r²SCAN run on oxygen vacancy in low-density amorphous InGaZnO4 (4.75 g/cm³), 168-atom sample no. 3 (remark: a learned potential made the glass; not checked against measurements) finished: all-O-site mean energy relative to the global minimum found, q = +2, each site only locally optimized = 1.97 eV, spread (standard deviation) of the site energies over all O sites in charge state +2, each locally relaxed = 0.80 eV